Calculated properties

DFT-r2SCAN predicts that the (100) surface of orthorhombic MnNiGe in Pnma (ending in Mn over Ni) has a directionally averaged tensile surface stress of -3.2 N/m.